Simulation summary

cubic AgSe2(100) (Pa-3) by r2SCAN+rVV10 -> γ_surf 0.40 J/m²
wurtz-stannite Cu2MgSiS4 by TASK -> computed min. direct gap minus Eg (TASK mGGA) 0.11 eV
tetragonal Th2NiC2 (I4/mmm) by r2SCAN -> D_calc 10.39 g/cm^3, cohesive energy Ec 6.80 eV per atom, D(EF) 0.26 per eV per atom
monoclinic Hf5ZrN5 (C2/m) by r2SCAN -> D_calc 12.53 g/cm^3, energy relative to competing phases 49 meV atom⁻¹, cohesive energy Ec 7.33 eV per atom, D(EF) 0.30 per eV per atom
monoclinic Ge2SiS6 (C2/c) by r2SCAN+rVV10 -> lattice thermal conductivity along the a axis at 300 K from the Boltzmann transport equation with r2SCAN 2.14 W/(m·K), b-axis lattice thermal conductivity at 300 K from the Boltzmann transport equation with r2SCAN 1.80 W/(m·K), c-axis lattice thermal conductivity at 300 K from the Boltzmann transport equation with r2SCAN 1.64 W/(m·K), phonon mean-free-path at a normalised accumulated thermal conductivity of 0.5 at 300 K (Peierls–Boltzmann equation, r²SCAN) 17.4 nm, direction-averaged phonon thermal conductivity of the isotopically pure crystal at 300 K from the Boltzmann transport equation with r2SCAN 1.90 W/(m·K), τ_4ph⁻¹/τ_tot⁻¹ for heat-carrying modes (r2SCAN-BTE, T = 300 K) 23.9 %
TmCuMo2O8 (I-4) by r2SCAN -> bulk elastic modulus 104 GPa
hexagonal TaZn2 (P63/mmc) by r2SCAN -> mean atomic volume 14.6 Å³ per atom
hexagonal Lu2In(21-30) (P63/mmc) by r2SCAN -> WF 3.56 eV